Calculated properties

According to r2SCAN+rVV10, Cs2AgSbBr6 double perovskite (Fm-3m) has a cesium 5p occupation number per atom of 6.0, a Cs 5p-band center vs. VBM (occupied states) of -8.18 eV, a silver 4d occupation number per atom of 9.9, an Ag 4d-band center vs. VBM (occupied states) of -3.32 eV, an antimony 5s occupation number per atom of 1.9 and a Sb 5s-band center vs. VBM (occupied states) of -8.42 eV. At the r2SCAN+rVV10 level, C$_{7}$H$_{4}$Cl$_{4}$FGaO (P2$_{1}$/m) shows a gallium 4s occupation number per atom of 0.8, a Ga 4s-band center vs. VBM (occupied states) of -8.00 eV, a gallium 4p occupation number per atom of 0.9, a Ga 4p-band center vs. VBM (occupied states) of -2.88 eV, a hydrogen 1s occupation number per atom of 0.7 and a H 1s-band center vs. VBM (occupied states) of -5.12 eV.